Computed values

We ran r2SCAN on B2 RhGa (space group Pm-3m) and found that its shear modulus G is 77 GPa and its E-modulus is 206 GPa.
We ran r2SCAN on IrZrGe (space group No. 62) and found that its shear modulus G is 98 GPa and its E-modulus is 252 GPa.
We ran r2SCAN on Ni₂N (space group No. 123) and found that its shear modulus G is 85 GPa and its E-modulus is 229 GPa.
When TiCa₆O₈ (space group No. 225) is calculated with r2SCAN, the shear modulus G is 78 GPa and the E-modulus is 190 GPa.
We ran r2SCAN on perovskite ScYO₃ and found that its shear modulus G is 89 GPa and its E-modulus is 230 GPa.
When HfGeO4 (space group I41/a) is calculated with r2SCAN, the shear modulus G is 104 GPa and the E-modulus is 272 GPa.
We ran r2SCAN on CuGePSe (space group No. 160) and found that its shear modulus G is 35 GPa and its E-modulus is 91 GPa.
When ordered In₀.₂₅Al₀.₇₅P (space group No. 215) is calculated with r2SCAN+rVV10, the shear modulus G is 46 GPa and the E-modulus is 116 GPa.
We ran PBEsol on Ta₂SrSb₂O₉ (space group No. 42) and found that its shear modulus G is 63 GPa and its E-modulus is 151 GPa.
We ran r2SCAN on Ti₂ZrSb (space group No. 131) and found that its shear modulus G is 41 GPa and its E-modulus is 110 GPa.
We ran r2SCAN on AlSiP (space group No. 160) and found that its shear modulus G is 55 GPa and its E-modulus is 138 GPa.
We ran r2SCAN on Sc6Fe2Pb (space group Immm) and found that its shear modulus G is 37 GPa and its E-modulus is 94 GPa.